Computed values

PBE gives Ta₃VO₁₀ (Pm, #6) a shortest distance from O to its first shell of neighbours of 1.608 Å and a longest distance from O to its first shell of neighbours of 2.205 Å.
PBE gives YInAl2O6 (Cm) (remark: doubtful: it includes the strain energy of another functional's geometry) a formation energy of -2.71 eV/atom.
PBEsol predicts that ScZnAlO₄ (R3m, #160) (-3% biaxial strain in the (0001) plane, other dimensions held) has an energy relative to the unstrained cell of 28.71 meV/atom and a mean in-plane stress, positive in tension of -14.74 GPa.
SevenNet-0 (machine-learned potential) predicts that NbIrCoAl (P4mm, #99) has a volume of 13.9 Å³/atom.